First-principles data

MgMn (Pm-3m) by WC (remark: not the ground state; without LO-TO splitting) → highest zone-center phonon 293 cm-1
Sc₄In₃N₇ (R-3m), ordered, space group R-3m, 14% unlike pairs by r2SCAN meta-GGA → calculated band gap 0.93 eV